Calculated properties

- BaSr2Zr3O9 in P-3m1: GGA-PBEsol E_f -3.3 eV/atom
- NbTa5IrPt in Pmm2: GGA-PBE E_f -0.4 eV/atom
- Al2Bi3In in I-4m2: GGA-PBEsol E_f 0.1 eV/atom
- zinc tin nitride in R3m: AM05 E_f 0.0 eV/atom
- Co7Cu in P4/mmm: GGA-PBEsol E_f 0.1 eV/atom
- Bi3GeSbSe7 in P3m1: r²SCAN (remark: doubtful: it includes the strain energy of another functional's geometry) E_f -0.3 eV/atom
- CaO6PbTi2 in P4/mmm: SevenNet-l3i5 (machine-learned potential) E_f -2.7 eV/atom
- Ga2InN3 in C222_1: PET-OMat-S (machine-learned potential) E_f -0.3 eV/atom
- zirconium(IV) nitride in I-43d: LDA E_f -1.7 eV/atom
- Ag2NbO6Ta in R-3: GGA-PBEsol (remark: doubtful: it includes the strain energy of another functional's geometry) E_f -1.9 eV/atom
- In3GaAs4 in P-43m: revPBE+D3 E_f -0.3 eV/atom
- CuCdAlO3 in P3m1: MACE-MPA-0 (machine-learned potential) E_f -1.5 eV/atom
- CsMoIn2F6 in Fm-3m: r²SCAN E_f -2.2 eV/atom
- ordered Si0.5Ge0.5 in P3m1: RPBE E_f 0.0 eV/atom
- aluminum tantalate in Cmc2_1: GGA-PBEsol E_f -2.8 eV/atom
- Cd4S3Se3Zn2 in P3m1: GGA-PBEsol E_f -0.6 eV/atom
- In5AlSb2As4 in Pmm2: WC (remark: doubtful: it includes the strain energy of another functional's geometry) E_f -0.2 eV/atom
- calcium copper oxychloride in I4/mmm: GGA-PBEsol E_f -2.1 eV/atom
- Cd4SSeTe2 in P3m1: GGA-PBE E_f -0.5 eV/atom
- AgPd2V2 in Cmcm: GGA-PBE E_f 0.0 eV/atom
- GaNi5Y5 in Cmcm: GGA-PBE E_f -0.5 eV/atom
- ordered Ta0.6Nb0.4C in C2/m: MACE-MPA-0 (machine-learned potential) E_f -0.6 eV/atom
- Mo5Co3Pt2 in P4/mmm: GGA-PBE E_f -0.1 eV/atom
- BrPTe2Zn4 in Pmm2: PET-MAD-S 1.6 (machine-learned potential) E_f -0.6 eV/atom
- Ga3B3N5As in Cm: GGA-PBE (remark: doubtful: it includes the strain energy of another functional's geometry) E_f -0.2 eV/atom
- Al2ClN in P3m1: r²SCAN (remark: doubtful: it includes the strain energy of another functional's geometry) E_f -0.8 eV/atom
- Bi4Pt in P4/nbm: MACE-MPA-0 (machine-learned potential) E_f -0.1 eV/atom
- Ga2KZn2 in P4/nmm: PW91 E_f -0.1 eV/atom
- CaCu4Lu2Zr in R-3m: MACE-MPA-0 (machine-learned potential) E_f -0.2 eV/atom
- AlGa2Sb3 in P3m1: RPBE (remark: doubtful: it includes the strain energy of another functional's geometry) E_f -0.2 eV/atom
- Al4N3P in P-6m2: rev-vdW-DF2 E_f -0.2 eV/atom
- hexagonal iron germanide, FM ordering: GGA-PBEsol E_f -0.2 eV/atom